Simulation summary

Task: estimate the HSE06 result for TiInCs₂Br₆ (C2/m).
Answer: maximum absolute site-projected moment within Ti spheres 0.88 μ_B

Task: estimate the HSE06 result for LiMn(PO4)2 (P-1).
Answer: maximum absolute site-projected moment within Mn spheres 2.57 μ_B and maximum absolute site-projected moment within O spheres 0.35 μ_B

Task: estimate the HSE06 result for UGaRbCl₆ (P3̄1c).
Answer: maximum absolute site-projected moment within U spheres 1.88 μ_B

Q: What does HSE06 give for AuAg₂SrBr₈ (P2/m)?
A: The maximum absolute site-projected moment within Br spheres is 0.20 μ_B and the maximum absolute site-projected moment within Ag spheres is 0.14 μ_B.

Q: What does HSE06 give for Cs₂CuSe₂O₆ (C2/m)?
A: The maximum absolute site-projected moment within Cu spheres is 0.72 μ_B.

Task: estimate the HSE06 result for In2UBr2Cl4 (C2/m).
Answer: maximum absolute site-projected moment within U spheres 1.88 μ_B

Task: estimate the HSE06 result for CoSmAsO (P4/nmm) (remark: 4f moments left out).
Answer: maximum absolute site-projected moment within Co spheres 0.79 μ_B

Task: estimate the HSE06 result for OsCuBaO₆ (C2).
Answer: maximum absolute site-projected moment within Cu spheres 0.70 μ_B and maximum absolute site-projected moment within O spheres 0.13 μ_B

Q: What does HSE06 give for CeLi₂KCl₆ (R3)?
A: The maximum absolute site-projected moment within Ce spheres is 0.98 μ_B.

Q: What does HSE06 give for MnNiI₄ (R3̄m)?
A: The maximum absolute site-projected moment within Mn spheres is 4.61 μ_B, the maximum absolute site-projected moment within Ni spheres is 1.56 μ_B and the maximum absolute site-projected moment within I spheres is 0.15 μ_B.

Task: estimate the HSE06 result for FeV₃Sb₂P₆O₂₄ (P1).
Answer: maximum absolute site-projected moment within Fe spheres 3.97 μ_B, maximum absolute site-projected moment within V spheres 1.56 μ_B and maximum absolute site-projected moment within O spheres 0.11 μ_B

Task: estimate the HSE06 result for Fe₂Ra₂O₅ (P4/mmm).
Answer: maximum absolute site-projected moment within Fe spheres 3.80 μ_B

Q: What does HSE06 give for Fe₂CoKCl₈ (P1)?
A: The maximum absolute site-projected moment within Fe spheres is 3.92 μ_B, the maximum absolute site-projected moment within Co spheres is 2.64 μ_B and the maximum absolute site-projected moment within Cl spheres is 0.17 μ_B.

Task: estimate the HSE06 result for V₃BaO₈ (P2₁/m).
Answer: maximum absolute site-projected moment within V spheres 0.70 μ_B

Q: What does HSE06 give for Mn₃Cu₃O₈ (R3̄m)?
A: The maximum absolute site-projected moment within Mn spheres is 2.98 μ_B, the maximum absolute site-projected moment within Cu spheres is 0.75 μ_B and the maximum absolute site-projected moment within O spheres is 0.15 μ_B.

Q: What does HSE06 give for Mn₂Tl₃LiCl₈ (P3̄m1)?
A: The maximum absolute site-projected moment within Mn spheres is 4.28 μ_B.

Task: estimate the HSE06 result for Co₃NiCa₄Si₈O₂₄ (P1).
Answer: maximum absolute site-projected moment within Co spheres 2.64 μ_B and maximum absolute site-projected moment within Ni spheres 1.74 μ_B

Q: What does HSE06 give for Ag3NiBr8 (C2/m)?
A: The maximum absolute site-projected moment within Ni spheres is 1.65 μ_B, the maximum absolute site-projected moment within Ag spheres is 0.31 μ_B and the maximum absolute site-projected moment within Br spheres is 0.27 μ_B.

Q: What does HSE06 give for CsIrP₂O₈ (C2/m)?
A: The maximum absolute site-projected moment within Ir spheres is 0.84 μ_B.

Task: estimate the HSE06 result for Ta₃MnBa₄O₁₂ (Im3̄m).
Answer: maximum absolute site-projected moment within Mn spheres 4.22 μ_B and maximum absolute site-projected moment within Ta spheres 0.10 μ_B

Task: estimate the HSE06 result for V₅O₉ (P1).
Answer: maximum absolute site-projected moment within V spheres 1.46 μ_B

Q: What does HSE06 give for Ru₂CaKO₈ (P3̄m1)?
A: The maximum absolute site-projected moment within Ru spheres is 0.61 μ_B and the maximum absolute site-projected moment within O spheres is 0.16 μ_B.

Q: What does HSE06 give for CoFeP₂O₈ (P1)?
A: The maximum absolute site-projected moment within Fe spheres is 4.01 μ_B, the maximum absolute site-projected moment within Co spheres is 3.16 μ_B and the maximum absolute site-projected moment within O spheres is 0.11 μ_B.

Task: estimate the HSE06 result for InCo₄O₈ (Cm).
Answer: maximum absolute site-projected moment within Co spheres 1.26 μ_B and maximum absolute site-projected moment within O spheres 0.11 μ_B

Q: What does HSE06 give for TiNa₂CsCl₆ (P1)?
A: The maximum absolute site-projected moment within Ti spheres is 0.84 μ_B.

Task: estimate the HSE06 result for FeMnF₄ (Pnc2).
Answer: maximum absolute site-projected moment within Mn spheres 4.23 μ_B and maximum absolute site-projected moment within Fe spheres 3.50 μ_B

Task: estimate the HSE06 result for VP₄O₁₂ (C2/m).
Answer: maximum absolute site-projected moment within V spheres 0.80 μ_B

Q: What does HSE06 give for RhNiLaSb₂ (P4/nmm)?
A: The maximum absolute site-projected moment within Rh spheres is 0.49 μ_B.

Q: What does HSE06 give for RbFe2Br8 (C2/m)?
A: The maximum absolute site-projected moment within Fe spheres is 3.87 μ_B and the maximum absolute site-projected moment within Br spheres is 0.14 μ_B.

Q: What does HSE06 give for MnAg₅Cl₈ (I4̄)?
A: The maximum absolute site-projected moment within Mn spheres is 4.46 μ_B and the maximum absolute site-projected moment within Ag spheres is 0.11 μ_B.

Task: estimate the HSE06 result for SnPtNiO₆ (P4₂nm).
Answer: maximum absolute site-projected moment within Ni spheres 1.73 μ_B, maximum absolute site-projected moment within Pt spheres 0.55 μ_B and maximum absolute site-projected moment within O spheres 0.21 μ_B

Task: estimate the HSE06 result for IrAg₂CaF₈ (P2/m).
Answer: maximum absolute site-projected moment within Ir spheres 0.54 μ_B